Calculated properties

At the Stillinger-Weber (force field) level, ordered Cd$_{0.75}$Zn$_{0.25}$Se$_{0.25}$Te$_{0.75}$ [R3m] (remark: without LO-TO splitting) shows a highest-frequency Γ mode without LO–TO splitting of 266 cm⁻¹.
According to GGA-PBEsol, LiVI$_2$F [P2/m] has a formation enthalpy of -1.3 eV/atom.
At the GGA-PBEsol level, TaVO$_4$ [Cmc2$_1$] (at 10 GPa) shows a volume per atom of 11 Å^3/atom.
According to GGA-PBE, B$_2$NAs [R3m] has a lowest zone-centre optic mode frequency (negative when imaginary) of 229.7 cm⁻¹.